Calculated properties

formula  space group  system  method  remark  zero-phonon line for electron capture in charge state 0 [eV]  reorganisation energy λ for electron capture by a centre of charge 0 [eV]  avg. phonon energy (e⁻ capture at q = 0) [meV]  lower limit of the Huang-Rhys parameter for electron capture at q = 0  classical energy barrier to non-radiative electron capture by the defect in charge state 0 [eV]  emission maximum assuming radiative electron capture by a center of charge 0 [eV]
zinc gallium selenide  P4̄2m, No. 111  lithium substituting for zinc  r²SCAN with HSE06 band edges  further charges may be stable  1.56  0.55  22  25.3  0.46  1.01